First-principles data

With r²SCAN, we obtain for the fluorine-nitrogen pair (F$_{\mathrm{O}}$–N$_{\mathrm{O}}$) in OZn (charge state 0) a Bader charge of Zn (one atom 1.3 Å from the defect's centre) of 1.18 e, a Bader charge of Zn (one atom 2.2 Å from the defect's centre) of 1.28 e, a Bader charge of Zn (mean over 2 atoms 2.6 Å from the defect's centre) of 1.21 e, a Bader charge of O (mean over 2 atoms 2.8 Å from the defect's centre) of -1.27 e, a Bader charge of Zn (mean over 2 atoms 3.3 Å from the defect's centre) of 1.28 e and a Bader charge of Zn (one atom 3.4 Å from the defect's centre) of 1.20 e.